Formula; Space group; System; Theory; Remark; Result
CdBeZn2S4; P3m1, no. 156; fixed MgBeZn2S4 cell; PET-OMat-S (machine-learned potential); without LO-TO splitting; maximum zone-center phonon frequency (no LO-TO splitting) 595 cm-1
BaMgPt2In; I-4m2, no. 119; fixed BaMgPt2Al cell; TM; -; electronic DOS in a window of about ±0.2 eV centered on the Fermi energy 0.464 states/eV per atom
TiAl; Pnma; -; PBEsol+DMFT; -; "long-time d-shell moment in the paramagnet (maximum over sites) 0.161 μB; largest instantaneous d-electron local moment 1.672 μB; ratio of the quasiparticle effective mass to the band mass 1.206"
ordered Al0.75Ga0.25O; P1, no. 1; uniaxial [001] strain of -1.2%; HSE; -; theoretical lowest direct band-gap energy E_dir 3.743 eV